DFT results

With r2SCAN with semicore states, we obtain for a Ga atom (bonded to 4 O at 1.78 to 1.87 Å) in a-InGaZnO$_{4}$ model prepared by cooling at 270 K/ps (sample 2, generated by quenching, no defect introduced) (remark: such values missed their lab check; a learned potential made the glass; the sign means little, as η is near 1) a quadrupole interaction constant C_Q of the ⁷¹Ga nucleus of -18.9 MHz.